DFT results

## InBN2 (P-4m2), at 1.5 GPa
PBEsol results
remark: doubtful
mean high-frequency relative permittivity: 8.203
direction-averaged n(0): 2.864

## B19 TiNi (Pmma, No. 51)
optB86b-vdW results
DOS near E_F (about ±0.2 eV): 1.093 states/eV per atom
average Fermi velocity: 2.687 10⁵ m/s